At the vdW-DF-cx level, a (11-20) surface slab of Ca2LaAg2Ge2 (roughly 11 angstroms thick, using the ordered phase's crystallographic axes, outermost silver atoms replaced by copper) shows an electron work function of 2.75 eV.